[HSE06] orthorhombic hafnium oxide (HfO2) (Pca2_1), strontium on the hafnium site (Sr_Hf), charge -1, spin 1/2, about C1 symmetry, nucleus: Hf with 7 O at 2.02 to 2.24 Å, 2.08 Å from the atom with the most spin (remark: this charge is never the stable one; the electron may be partly the host's own; the isotropic part lacks core polarization): principal ¹⁷⁷Hf hyperfine value (smallest in size) = -24.1 MHz, principal ¹⁷⁷Hf hyperfine value (middle in size) = -25.7 MHz, principal ¹⁷⁷Hf hyperfine value (largest in size) = -27.3 MHz